Calculated properties

Within HSE06 (relaxed in HSE06), O_i in a-Ga-Zn-O (Ga:Zn = 1:1) (site stable as a peroxide at charge 0, O coordinated by Ga (1.92 Å) and Ga (1.93 Å), its partner O by Zn (2.04 Å) and Zn (2.13 Å), with EF at the CBM and the chemical potential taken from ½O2) (remark: a learned potential made the glass; not checked against measurements, and a related check on crystals missed; one site in one model; may include the glass's own relaxation; includes a lasting rearrangement of the glass) is found to have an E_f (q = -2) of -1.89 eV.
Within rev-vdW-DF2, SiHI2 at Si-terminated MoSi2(112) (tetragonal polymorph) precovered by 1.8 C6H6 per nm² (1.65 nm² surface supercell) (remark: this method missed its lab check on clean surfaces) is found to have a formation energy taking HI(g), SiH4(g) and H2(g) as reference states of -2.59 eV.
Within r²SCAN+rVV10//rev-vdW-DF2, Al(CH3CH(CH2)CH3)Cp adsorbed on Al/Cu-terminated η2-CuAl(001) (axes b < c < a) (remark: the same calculation in rev-vdW-DF2 missed its lab check) is found to have a formation energy (reference species: Al(s), CH4(g), H2(g)) of 8.29 eV.
O interstitial near the interface of noncrystalline SiO2 on noncrystalline InGaZnO4 (model 2) (depth 0.4 Å in a-SiO2 from interface 2, 2 O bonds at charge +2, 1 Si + 2 Zn bonds at charge -2, Fermi level at the a-InGaZnO4 valence-band maximum, referenced to O2 molecules) was studied in HSE06 (remark: one site in one model; includes a wider rearrangement of the stack; not checked against measurements), where its E_f (q = -1) equals 3.01 eV.
SiH2CH3 adsorbed on Ru/Si-terminated CsCl-type RuSi(110) precovered with 3.1 PF3 per nm² (0.97 nm² surface supercell) was studied in optB88-vdW//rev-vdW-DF2 (remark: the same calculation in rev-vdW-DF2 missed its lab check on clean surfaces), where its formation energy taking CH4(g), SiH4(g) and H2(g) as reference states equals -0.94 eV and its change in adsorbate binding energy from the clean surface (positive = weakened, negative = strengthened) equals 0.11 eV.
Within RPBE//rev-vdW-DF2, CH3C(O)2CHC(CH3)O_ads on platinum (111) (remark: the same calculation in rev-vdW-DF2 missed its lab check) is found to have a formation energy taking CH4(g), H2O(g) and H2(g) as reference states of 8.85 eV.
CH3CH2CH2C adsorbed on the Co/Si-terminated CoSi2(110) surface was studied in RPBE//rev-vdW-DF2 (remark: the same calculation in rev-vdW-DF2 missed its lab check), where its formation energy with CH4(g) and H2(g) as reference states equals 3.79 eV.
CH2CHCC adspecies on the Al termination of Ni2Al3(10-11) was studied in rev-vdW-DF2 (remark: this method missed its lab check), where its formation energy with CH4(g) and H2(g) as reference states equals 4.10 eV.